DFT results

Within r2SCAN+rVV10, FeIn2O5H [R3m, no. 160] is found to have a mass per unit volume of 6.00 g/cm³, an energy above the convex hull of competing phases of 41 meV/atom and a cohesive energy of 4.67 eV atom⁻¹. In the lab, InSe (R3m) shows a density of 5.59 g/cm³ (rhombohedral). gamma-InSe [R3m] was studied in vdW-DF3-opt2, where its mass per unit volume equals 5.45 g/cm³ and its energy above the convex hull of competing phases equals -18 meV/atom. Pd2MnF6 [P21, no. 4] was studied in r2SCAN+U, where its mass per unit volume equals 5.16 g/cm³ and its energy above the convex hull of competing phases equals 43 meV/atom. Within r2SCAN meta-GGA, BeReWC2 [R-3m, no. 166] is found to have a mass per unit volume of 13.99 g/cm³, an energy above the convex hull of competing phases of 65 meV/atom, a cohesive energy of 7.05 eV atom⁻¹ and a N(E_F) of 0.19 per eV per atom. Fe4KAsTe3 [Amm2, no. 38] was studied in r2SCAN+rVV10, where its mass per unit volume equals 4.97 g/cm³, its energy above the convex hull of competing phases equals 50 meV/atom and its cohesive energy equals 3.74 eV atom⁻¹. AlZnY [P63/mmc, no. 194] was studied in r2SCAN meta-GGA, where its mass per unit volume equals 4.86 g/cm³, its energy above the convex hull of competing phases equals 6 meV/atom, its cohesive energy equals 3.57 eV atom⁻¹ and its N(E_F) equals 0.57 per eV per atom. Ni12Na7Te6O36 [P2, no. 3] was studied in r2SCAN+U, where its mass per unit volume equals 4.71 g/cm³, its energy above the convex hull of competing phases equals 28 meV/atom and its N(E_F) equals 0.13 per eV per atom. CsOH·2H2O [P4mm, no. 99] was studied in r2SCAN meta-GGA, where its mass per unit volume equals 3.06 g/cm³, its energy above the convex hull of competing phases equals 5 meV/atom and its cohesive energy equals 3.54 eV atom⁻¹. Within r2SCAN+rVV10, CoGd6Cl10 [P-1, no. 2] is found to have a mass per unit volume of 4.81 g/cm³, an energy above the convex hull of competing phases of -7 meV/atom and a cohesive energy of 4.75 eV atom⁻¹. Within r2SCAN meta-GGA, VUNaO6 [P3, no. 143] is found to have a mass per unit volume of 5.57 g/cm³, an energy above the convex hull of competing phases of 120 meV/atom and a cohesive energy of 5.87 eV atom⁻¹. Within vdW-DF-cx, SmLiS2 [P-3m1, no. 164] is found to have a mass per unit volume of 4.32 g/cm³ and an energy above the convex hull of competing phases of 79 meV/atom. Within r2SCAN meta-GGA, InBS3 [R-3c, no. 167] is found to have a mass per unit volume of 3.74 g/cm³, an energy above the convex hull of competing phases of 78 meV/atom and a cohesive energy of 4.04 eV atom⁻¹.